compound; space group; case; theory; remark; result
water-solvated [FeCl(OH)(H₂O)₄] complex; -; octahedrally coordinated, four unpaired electrons, S = 2; B3LYP-D4/C-PCM with no outer waters; -; highest normal-mode frequency (harmonic) 3832 cm^-1
CHNH₂ adsorbate on Ir(111); -; -; rev-vdW-DF2; this method missed its lab check; reaction energy to form it from the gases CH₄, NH₃ and H₂ 0.21 eV
ZnTe; -; As-for-Te substitution; HSE; not checked against measurements; "highest stable charge state 0.00 e; lowest value of q among the stable charge states -1 e"
Si; -; substitutional B dopant neighboring Na at an interstitial site, most stable geometry for each charge state; DD-r2SCAN; -; "minimum principal component of the elastic dipole tensor for q = 0 (positive = expansive) -2.8 eV; intermediate principal elastic dipole component, charge 0 (sign convention: positive = expansive) -0.4 eV; largest principal value of the elastic dipole tensor in charge state 0 (positive for lattice expansion) -0.4 eV"
loss of H⁻ from C₂F₅CH₂OH on gas-phase electron attachment to leave neutral CF₃CF₂CHOH; -; parent molecule: 2,2,3,3,3-pentafluoro-1-propanol; B2GP-PLYP-D3(BJ)//ωB97X-D3(BJ); not checked against measurements; thermochemical threshold at 0 K 3.43 eV
Ta4AlC3; P63/mmc; r2SCAN structure; r2SCAN + spin-orbit coupling + Boltzmann transport with a constant mean free path; the same calculation in r2SCAN missed its lab check; "1/(e·abs(mean R_H)) at 295 K 1.23 ×10²² cm⁻³; μ_H(295 K) per nm of mean free path 2.54 cm²/(V s)"
tetragonal (P42/nmc) Hf₀.₅Zr₀.₅O₂:Sr with Sr at a cation-site fraction of 3.12% and compensating V_O at an O-site fraction of 1.56%; -; epitaxially strained to the (001) plane of the polar phase at -3% biaxial strain, in its own lowest-energy orientation, single Zr₁₆Hf₁₅SrO₆₃ SQS; r2SCAN+rVV10; this method missed its lab check; "mean static k value at fixed strain 46.4; static ε_33^S/ε_0 (axis 3 along both the film normal and the fourfold axis) 20.3; ε_min^S (static, smallest principal value) 20.0; intermediate principal static dielectric constant at constant strain 50.0; ε_max^S (static, largest principal value) 69.3"
clean (110) facet of W; -; "reaction Hf(NMe2)4 → C8H23HfN4* + H* (by C-H scission; Hf(NMe2)4 = tetrakis(dimethylamido)hafnium) at a full inhibitor layer of ethanol (bound by EtOH → C2H5O* + ½ H2; 6.7 per nm²), 1.48 nm² slab cell, gas phase at 10 Pa"; transition-state theory on r2SCAN+rVV10; "not checked against measurements; a product has no bond to the surface, and might desorb; an unconfirmed saddle; assumes that the H is carried off; the inhibitors move aside, over an unknown barrier; with estimated vibrations"; "log10 of the site-normalised net rate (s⁻¹) at 150 °C, parallel reactions not considered -22.5; log10 of the site-normalised net rate (s⁻¹) at 250 °C, parallel reactions not considered -19.5; log10 of the site-normalised net rate (s⁻¹) at 350 °C, parallel reactions not considered -17.4"